With PBEsol, we obtain for GeSiO4(0 1 0) surface (No. 65) (12.3 Å film) an IP of 7.81 eV.